[PBE] wurtzite CuCl (P6₃mc, #186), (0001) in-plane biaxial strain of +1%, no out-of-plane cell relaxation: lowest optical phonon frequency at Γ (imaginary shown as negative) = 35.55 cm⁻¹
[AM05] TaCo₂Al (P4/mmm, #123): lowest optical phonon frequency at Γ (imaginary shown as negative) = 144.3 cm⁻¹
[r2SCAN] zinc-blende CdTe, +0.75% biaxial strain parallel to (001): lowest optical phonon frequency at Γ (imaginary shown as negative) = 135.0 cm⁻¹
[r2SCAN] YCd3 (Fm-3m), at 1 GPa: lowest optical phonon frequency at Γ (imaginary shown as negative) = 99.75 cm⁻¹
[GFN1-xTB (tight binding)] Sn₆N (P-31c, #163): lowest optical phonon frequency at Γ (imaginary shown as negative) = 77.67 cm⁻¹
[PET-OMat-S (machine-learned potential)] Cr₆BSnSi (P-6, #174): lowest optical phonon frequency at Γ (imaginary shown as negative) = 27.33 cm⁻¹
[PET-OMat-S (machine-learned potential)] Zr₃Ta₃Sn₄ (Amm2, #38): lowest optical phonon frequency at Γ (imaginary shown as negative) = 56.04 cm⁻¹
[PBEsol] Y₂ScGaN₄ (P4mm, #99), cell parameters taken from Y₂ScInN₄: lowest optical phonon frequency at Γ (imaginary shown as negative) = -226.0 cm⁻¹
[PET-OMat-S (machine-learned potential)] GdFeGa2 (Cmmm): lowest optical phonon frequency at Γ (imaginary shown as negative) = 57.28 cm⁻¹
[MACE-MPA-0 (machine-learned potential)] BaSrCu₂O₄ (Amm2, #38): lowest optical phonon frequency at Γ (imaginary shown as negative) = 61.71 cm⁻¹
[PBEsol] IrAl₂ (P4/mmm, #123): lowest optical phonon frequency at Γ (imaginary shown as negative) = 189.9 cm⁻¹
[SevenNet-0 (machine-learned potential)] SrHf₇ (Pmm2, #25) (remark: doubtful: it relaxed to a cell whose proportions differ from the given one's by over 8%): lowest optical phonon frequency at Γ (imaginary shown as negative) = 33.92 cm⁻¹
[PET-OMat-S (machine-learned potential)] LuSbAs (C2): lowest optical phonon frequency at Γ (imaginary shown as negative) = 24.09 cm⁻¹
[LDA] Mg₃S₂Se (P-3m1, #164), +2% biaxial strain parallel to (11-20): lowest optical phonon frequency at Γ (imaginary shown as negative) = 103.6 cm⁻¹, relative permittivity εr (electronic contribution, averaged over directions) = 5.905
[GFN1-xTB (tight binding)] NbW₆ (C2/m, #12): lowest optical phonon frequency at Γ (imaginary shown as negative) = 86.30 cm⁻¹
[PBEsol] Cd₃Zn₃S₅Se (P3m1, #156): lowest optical phonon frequency at Γ (imaginary shown as negative) = 27.55 cm⁻¹
[MACE-MPA-0 (machine-learned potential)] WC-type VC, -1% biaxial strain parallel to (0001): lowest optical phonon frequency at Γ (imaginary shown as negative) = 489.2 cm⁻¹
[MACE-MPA-0 (machine-learned potential)] Ca₂NbPbO₆ (P4/mmm, #123): lowest optical phonon frequency at Γ (imaginary shown as negative) = -209.9 cm⁻¹
[r2SCAN] alpha-Co (P6₃/mmc, #194): lowest optical phonon frequency at Γ (imaginary shown as negative) = -265.0 cm⁻¹
[LDA] LaAgO₂ (R-3m, #166), ε = +2% along [0001], all other strain components zero: lowest optical phonon frequency at Γ (imaginary shown as negative) = 87.22 cm⁻¹
[PBEsol] Cs₂GeCl₆ (Fm-3m, #225), -2.25% biaxial strain parallel to (001): lowest optical phonon frequency at Γ (imaginary shown as negative) = 49.45 cm⁻¹, relative permittivity εr (electronic contribution, averaged over directions) = 3.066, direction-averaged n(0) = 1.751; vs expt.: unstrained Cs2GeCl6 (I1_1, Fm-3m): refractive index = 1.68 (at 589 nm)
[PBEsol] YAlInN3 (P3m1): lowest optical phonon frequency at Γ (imaginary shown as negative) = 105.6 cm⁻¹, relative permittivity εr (electronic contribution, averaged over directions) = 8.358, direction-averaged n(0) = 2.891
[PET-MAD-S 1.6 (machine-learned potential)] Mg₃SeTe₂ (P3m1, #156): lowest optical phonon frequency at Γ (imaginary shown as negative) = 36.14 cm⁻¹
[PET-OMAD-S (machine-learned potential)] LiBeSb (P6₃mc, #186): lowest optical phonon frequency at Γ (imaginary shown as negative) = 94.76 cm⁻¹
[LDA] Al₃P₂As (P3m1, #156), -1.5% strain applied along the [0001] axis: lowest optical phonon frequency at Γ (imaginary shown as negative) = 76.67 cm⁻¹
[PET-OMat-S (machine-learned potential)] NbSiC₂ (P3m1, #156): lowest optical phonon frequency at Γ (imaginary shown as negative) = 51.76 cm⁻¹
[PBE] Eu₂STe (P4/mmm, #123): lowest optical phonon frequency at Γ (imaginary shown as negative) = 44.62 cm⁻¹
[SevenNet-l3i5 (machine-learned potential)] AuCu3O2 (R-3m): lowest optical phonon frequency at Γ (imaginary shown as negative) = 57.45 cm⁻¹
[MACE-MPA-0 (machine-learned potential)] ZrMoN₂ (P-3m1, #164): lowest optical phonon frequency at Γ (imaginary shown as negative) = 106.3 cm⁻¹
[PET-OMAD-S (machine-learned potential)] Ga₂NP (R3m, #160): lowest optical phonon frequency at Γ (imaginary shown as negative) = 95.31 cm⁻¹
[GFN1-xTB (tight binding)] beta-tin Si (I4₁/amd, #141), ε = +2.4% along [110], all other strain components zero: lowest optical phonon frequency at Γ (imaginary shown as negative) = 126.8 cm⁻¹
[PET-OMAD-S (machine-learned potential)] ZrSiC₂ (P6₃mc, #186): lowest optical phonon frequency at Γ (imaginary shown as negative) = 31.60 cm⁻¹